| Crystal | System | Functional | Remark | A_iso(¹³⁹La) [MHz] | Anisotropic HF constant b of ¹³⁹La (defined by A∥ = a + 2b) [MHz] |
|---|---|---|---|---|---|
| hexagonal La2O3 | Y substituting for La paired with Zr substituting for La, charge 0, spin 1/2, about Cs symmetry, nucleus: La with 7 O at 2.39 to 2.79 Å, 3.5 Å from the atom with the most spin, mean of 2 alike | DD-PBE0 on HSE06 geometries | this charge is never the stable one; the isotropic part lacks core polarization | -3.75 | 3.91 |